First-principles data

| Compound | Case | Theory | Remark | Result |
|---|---|---|---|---|
| aqueous reaction Si(NH2)2(OH)-NH2 + F⁻ (Si–N cleavage, SiN_x cluster model) | 3 further explicit waters, etchant at 1 mol/L, associative path | ωB97M-V/SMD//B3LYP-D4 | this method missed its lab check; ωB97M-V's Si-N barriers are far below those from measured etch rates | Gibbs free energy barrier at 25 °C (largest rise from the reactants or any preceding minimum) 59.7 kJ mol⁻¹; log10 of the pseudo-first-order Eyring rate constant per bond in s⁻¹ at 25 °C and 1 mol/L etchant 2.3; Eyring log(k_2/M⁻¹ s⁻¹) per bond at 25 °C and infinite dilution 2.3 |
| aqueous cleavage of the B-O bond of [B(OH)F2-OSiH3]⁻ (a cluster model of borosilicate glass) by water (helped by H3PO4) | 3 further explicit waters, etchant at 1 mol/L, dissociative path | PBE0-D3(BJ)/SMD//B3LYP-D4 | this method missed its lab check | Gibbs free energy barrier at 25 °C (largest rise from the reactants or any preceding minimum) 68.1 kJ mol⁻¹; log10 of the pseudo-first-order Eyring rate constant per bond in s⁻¹ at 25 °C and 1 mol/L etchant 0.9 |